DFT results

Within r2SCAN+rVV10, Pd2K5As2 (Cmcm) is found to have a ΔEf of -0.41 eV atom⁻¹.
Within r2SCAN meta-GGA, LaLiO2 (P2_1/c) is found to have a ΔEf of -3.04 eV atom⁻¹.
Within r2SCAN meta-GGA, SnBrF (Ama2) is found to have a ΔEf of -1.59 eV atom⁻¹.
Ca2LiBC2 (P4/mbm) was studied in r2SCAN meta-GGA, where its ΔEf equals -0.08 eV atom⁻¹.
TaSe2 (Fd-3m) was studied in r2SCAN meta-GGA, where its ΔEf equals -0.86 eV atom⁻¹.
SrPd2Tl2 (I4/mmm) was studied in DFT (PBEsol), where its ΔEf equals -0.35 eV atom⁻¹.
Pb3ZrO6 (R3) was studied in r2SCAN meta-GGA, where its ΔEf equals -1.88 eV atom⁻¹.
NaLiAuIn (F-43m) was studied in r2SCAN meta-GGA, where its ΔEf equals -0.38 eV atom⁻¹.
Within vdW-DF3-opt2, Cd2PtTe2Br4 (R-3m) is found to have a ΔEf of -0.68 eV atom⁻¹.
Within r2SCAN+rVV10, Li5NCl2 (R-3m) is found to have a ΔEf of -1.31 eV atom⁻¹.
orthorhombic antiperovskite Ba3GeO was studied in r2SCAN+rVV10, where its ΔEf equals -1.56 eV atom⁻¹.
BeN2H4 (I-42d) was studied in optB86b-vdW, where its ΔEf equals -0.59 eV atom⁻¹.